First-principles data

| crystal | symmetry | case | method | remark | result |
|---|---|---|---|---|---|
| MoW6Ta | Cmmm, no. 65 | - | hybrid DFT (HSE06) | - | density of states N(E) averaged over approximately EF ± 0.4 eV 0.307 states/eV per atom |
| Al3P2As | P-4m2, no. 115 | Si(Al) (site 4 of 4), 1/24 substitution | hybrid DFT (HSE06) | - | calculated maximum gap around the Fermi energy 2.083 eV; calculated E_LUMO − E_HOMO 0.000 eV |
| GaPt10Ir2Mn3 | Pmm2, no. 25 | dopants far apart | hybrid DFT (HSE06) | doubtful: it includes the strain energy of another functional's geometry | E_int of the pair (< 0 for attraction) 0.141 eV |
| Ti2Ru | Cmcm | - | BEEF-vdW | doubtful: it includes the strain energy of another functional's geometry | formation enthalpy -0.52 eV atom⁻¹ |
| Y2FeIrGa4 | Amm2 | (110) surface, 8.9 Å film | DFT (r2SCAN) | not the ground state | average nearest-neighbor distance 2.597 Å; geometric slab thickness excluding atomic radii 8.188 Å; minimum atomic pair distance r_min 2.438 Å |
| Al3PdMg3Ge2 | P-62m, no. 189 | As(Ge), As doping level: 25% | DFT (LDA) | - | density of states N(E) averaged over approximately EF ± 0.4 eV 0.228 states/eV per atom |
| G-phase Al12Mn | - | Li(Mn), 1/4 substitution | hybrid DFT (HSE06) | - | density of states N(E) averaged over approximately EF ± 0.4 eV 0.286 states/eV per atom |
| Pb2HgSr4 (0001) | R-3m, no. 166 | thickness t = 9.2 Å | HSE12 | - | electron affinity 2.15 eV |